Calculated properties

We ran DFT-HSE06 on the hafnium–yttrium complex (Hf<sub>La</sub>–Y<sub>La</sub>) in hexagonal La<sub>2</sub>O<sub>3</sub> (space group No. 164) (charge 0, spin 1/2, about C1 symmetry, nucleus: Y with 5 O at 2.22 to 2.43 Å, part of the defect, 3.58 Å from the atom with the most spin) and found that its net spin on the atom (in its Voronoi cell) is 0.066 electrons, its net s spin on the atom (in its PAW sphere) is 0.001 electrons, its net p spin on the atom (in its PAW sphere) is 0.008 electrons, its net d spin on the atom (in its PAW sphere) is 0.039 electrons and its net f spin on the atom (in its PAW sphere) is 0.003 electrons.
We ran DFT-HSE06 on the carbon–fluorine complex (C<sub>Si</sub>–F<sub>C</sub>) in 4H-SiC (space group No. 186) (4H polytype, charge 0, spin 1/2, on the hexagonal site of Si and the quasi-cubic site of C, about Cs symmetry, nucleus: Si with 4 C at 1.89 to 1.93 Å, 3.02 Å from the atom with the most spin, mean of 2 alike) and found that its net spin on the atom (in its Voronoi cell) is 0.013 electrons, its net s spin on the atom (in its PAW sphere) is 0.003 electrons, its net p spin on the atom (in its PAW sphere) is 0.004 electrons and its net d spin on the atom (in its PAW sphere) is 0.002 electrons.
When the lanthanum–tantalum complex (La<sub>Hf</sub>–Ta<sub>Hf</sub>) in HfO<sub>2</sub> (space group No. 29) (charge -3, spin 1/2, about C1 symmetry, nucleus: Hf with 7 O at 2.07 to 2.50 Å, 3.05 Å from the atom with the most spin) is calculated with r2SCAN on HSE06 geometries (remark: the electron may be partly the host's own), the net spin on the atom (in its Voronoi cell) is 0.111 electrons.
When the yttrium–hydrogen complex (Y<sub>Zr</sub>–H<sub>i</sub>) in monoclinic ZrO<sub>2</sub> (space group No. 14) (charge +1, spin 1/2, about C1 symmetry, nucleus: Zr with 7 O at 2.06 to 2.31 Å, 2.13 Å from the atom with the most spin) is calculated with r2SCAN on HSE06 geometries (remark: a lower, rearranged state exists), the net spin on the atom (in its Voronoi cell) is -0.007 electrons.
We ran PBEsol on HSE06 geometries on S on O's site in HfZrO4 (space group Pc) (polar orthorhombic phase, Hf and Zr in alternate (001) planes, charge -1, spin 1/2, on the O site with 1 Hf and 2 Zr at a mean 2.11 Å, about C1 symmetry, nucleus: Zr with 7 O at 2.09 to 2.22 Å, 3.19 Å from the atom with the most spin) and found that its net spin on the atom (in its Voronoi cell) is 0.174 electrons.
We ran DFT-HSE06 on a silver atom occupying a titanium lattice site (Ag<sub>Ti</sub>) in rutile TiO<sub>2</sub> (charge -2, spin 1/2, about C2h symmetry, nucleus: Ti with 6 O at 1.81 to 2.03 Å, 2.95 Å from the atom with the most spin, mean of 2 alike) and found that its net spin on the atom (in its Voronoi cell) is -0.007 electrons and its net d spin on the atom (in its PAW sphere) is -0.007 electrons.
We ran DD-PBE0 on HSE06 geometries on a vanadium atom occupying an aluminum lattice site in α-Al<sub>2</sub>O<sub>3</sub> (charge +1, spin 1/2, about C1 symmetry, nucleus: V with 6 O at 1.80 to 2.00 Å, part of the defect and with the most spin) and found that its net spin on the atom (in its Voronoi cell) is 0.962 electrons.
We ran PBEsol on HSE06 geometries on a silver atom occupying a silicon lattice site (Ag<sub>Si</sub>) in zincblende SiGe (an ordered alloy, charge -1, spin 1, about C3v symmetry, nucleus: Ge with 4 Si at 2.40 to 2.41 Å, 6.05 Å from the atom with the most spin, mean of 6 alike) (remark: the ground state is unsure) and found that its net spin on the atom (in its Voronoi cell) is 0.031 electrons.